First-principles data

r2SCAN+rVV10 run on AlN3SiZn (110) surface (I-42d) finished: surface energy = 2.59 J/m²